First-principles data

Within r2SCAN+rVV10, the reaction Ge-H* + MoOCl4 → Ge-(MoOCl4·H)* on Si0.5Ge0.5(100), with OH on each dimer's Si and H on its Ge, on alternate sides of the row (1.22 nm² cell) (remark: one random arrangement of the alloy) is found to have a H–Mo separation at the saddle point for the bond that forms of 1.75 Å, an O–Ge separation at the saddle point for the bond that forms of 2.04 Å, a d_TS(Ge–H) of the bond cleaved in the reaction of 1.89 Å and a lower bound on the saddle-point imaginary frequency of 179 cm-1.